First-principles data

compound  case  functional  remark  result
isolated system of one neutral manganese atom and one neutral ruthenium atom  lowest electronic state found, positive if the Ru end is positive  scalar-relativistic r2SCAN  -  dipole at 0.25 Å internuclear separation -0.62 D; dipole at 0.3 Å internuclear separation 0.93 D; dipole at 0.35 Å internuclear separation 0.45 D; dipole at 0.4 Å internuclear separation 0.10 D; dipole at 0.45 Å internuclear separation 0.03 D; dipole at 0.5 Å internuclear separation 0.39 D
gaseous MoO2(SiCl3)F  -  ωB97X-D3(BJ)  a species has a lower, rearranged form  electric dipole magnitude 0.89 D
isolated system of one neutral cobalt atom and one neutral copper atom  lowest electronic state found, positive if the Cu end is positive  scalar-relativistic r2SCAN  -  dipole at 1.2 Å internuclear separation -2.09 D; dipole at 1.3 Å internuclear separation -1.13 D; dipole at 1.4 Å internuclear separation -1.20 D; dipole at 1.5 Å internuclear separation -1.08 D; dipole at 1.6 Å internuclear separation -0.97 D; dipole at 1.8 Å internuclear separation -0.85 D
gaseous IrH(NH2)Cl(CO)2  -  ωB97X-D3(BJ)  -  electric dipole magnitude 3.78 D
an isolated pair of neutral Al and As atoms  lowest electronic state found, positive if the As end is positive  scalar-relativistic r2SCAN  -  dipole at 0.2 Å internuclear separation -0.36 D; dipole at 0.25 Å internuclear separation -0.45 D; dipole at 0.3 Å internuclear separation 0.57 D; dipole at 0.35 Å internuclear separation -0.75 D; dipole at 0.4 Å internuclear separation 1.11 D; dipole at 0.45 Å internuclear separation 1.71 D
gaseous WHCl3  -  PBE0-D3(BJ)  -  dipole moment of the molecule, μ 0.51 D; HOMO energy, E_HOMO -6.60 eV; calculated HOMO–LUMO gap 3.74 eV; zero-point vibrational energy (ZPVE) 26.3 kJ/mol; standard molar entropy S°_m(298 K) 361 J/(mol K); ω of the strongest IR band (harmonic) 425 1/cm
gaseous [CdEt2]2  -  PBE0-D3(BJ)  -  dipole moment of the molecule, μ 0.06 D; HOMO energy, E_HOMO -6.32 eV; calculated HOMO–LUMO gap 5.52 eV; zero-point vibrational energy (ZPVE) 677.3 kJ/mol; standard molar entropy S°_m(298 K) 585 J/(mol K); ω of the strongest IR band (harmonic) 3019 1/cm
gaseous CrO2(C2H5)Cl  -  ωB97X-D3(BJ)  a species has a lower, rearranged form  electric dipole magnitude 2.96 D
gaseous Ru(SiCl3)Cp(CO)2  -  ωB97X-D3(BJ)  -  electric dipole magnitude 6.01 D
isolated system of one neutral sodium atom and one neutral iron atom  lowest electronic state found, positive if the Fe end is positive  scalar-relativistic r2SCAN  -  dipole at 0.15 Å internuclear separation 0.58 D; dipole at 0.2 Å internuclear separation 1.34 D; dipole at 0.25 Å internuclear separation 1.60 D; dipole at 0.3 Å internuclear separation 1.17 D; dipole at 0.35 Å internuclear separation 3.10 D; dipole at 0.4 Å internuclear separation 2.49 D
isolated system of one neutral cobalt atom and one neutral rubidium atom  lowest electronic state found, positive if the Rb end is positive  scalar-relativistic r2SCAN  -  dipole at 0.25 Å internuclear separation 4.93 D; dipole at 0.3 Å internuclear separation 2.84 D; dipole at 0.35 Å internuclear separation 1.43 D; dipole at 0.4 Å internuclear separation 3.36 D; dipole at 0.45 Å internuclear separation 3.47 D; dipole at 0.5 Å internuclear separation 1.38 D
gaseous Al(CH3CH(CH3)O)(CH3)2  -  ωB97X-D3(BJ)  -  electric dipole magnitude 0.99 D
gaseous TaHF4  name: tetrafluorohydridotantalum  ωB97M-V without VV10//ωB97X-D3(BJ)  -  permanent dipole moment (PDM) 0.05 D
gaseous InMe(NMe2)  name: (dimethylamido)(methyl)indium  ωB97M-V without VV10//ωB97X-D3(BJ)  -  permanent dipole moment (PDM) 0.55 D
gaseous Y(nPr)Cl2  -  PBE0-D3(BJ)  -  dipole moment of the molecule, μ 4.08 D; HOMO energy, E_HOMO -6.78 eV; calculated HOMO–LUMO gap 4.87 eV; zero-point vibrational energy (ZPVE) 244.9 kJ/mol; standard molar entropy S°_m(298 K) 416 J/(mol K); ω of the strongest IR band (harmonic) 496 1/cm
gaseous Ga(CF3)2  name: bis(trifluoromethyl)gallium  ωB97M-V without VV10//ωB97X-D3(BJ)  -  permanent dipole moment (PDM) 2.53 D
gaseous RhF6  name: rhodium hexafluoride  ωB97M-V without VV10//ωB97X-D3(BJ)  -  permanent dipole moment (PDM) 0.00 D
gaseous RhF(CO)3  name: tricarbonylfluororhodium  ωB97M-V without VV10//ωB97X-D3(BJ)  -  permanent dipole moment (PDM) 3.10 D
gaseous W(BCl2O)Cl5  -  ωB97X-D3(BJ)  -  electric dipole magnitude 0.66 D
isolated system of one neutral indium atom and one neutral thallium atom  lowest electronic state found, positive if the Tl end is positive  scalar-relativistic r2SCAN  -  dipole at 0.4 Å internuclear separation -1.04 D; dipole at 0.45 Å internuclear separation 3.19 D; dipole at 0.5 Å internuclear separation 2.80 D; dipole at 0.6 Å internuclear separation 0.58 D; dipole at 0.7 Å internuclear separation -0.34 D; dipole at 0.8 Å internuclear separation -0.72 D
gaseous W(CH3O)(OH)Cl2  -  ωB97X-D3(BJ)  -  electric dipole magnitude 3.01 D
gaseous HfCl4(PH3)  -  PBE0-D3(BJ)  -  dipole moment of the molecule, μ 4.46 D; HOMO energy, E_HOMO -8.53 eV; calculated HOMO–LUMO gap 6.55 eV; zero-point vibrational energy (ZPVE) 82.9 kJ/mol; standard molar entropy S°_m(298 K) 445 J/(mol K); ω of the strongest IR band (harmonic) 373 1/cm
isolated system of one neutral beryllium atom and one neutral barium atom  lowest electronic state found, positive if the Ba end is positive  scalar-relativistic r2SCAN  -  dipole at 0.9 Å internuclear separation 1.69 D; dipole at 1 Å internuclear separation 2.33 D; dipole at 1.1 Å internuclear separation 3.00 D; dipole at 1.2 Å internuclear separation 3.68 D; dipole at 1.3 Å internuclear separation 4.31 D; dipole at 1.4 Å internuclear separation 6.09 D
gaseous SnMe3(SiCl3)  -  PBE0-D3(BJ)  -  dipole moment of the molecule, μ 3.20 D; HOMO energy, E_HOMO -7.61 eV; calculated HOMO–LUMO gap 7.10 eV; zero-point vibrational energy (ZPVE) 299.8 kJ/mol; standard molar entropy S°_m(298 K) 516 J/(mol K); ω of the strongest IR band (harmonic) 565 1/cm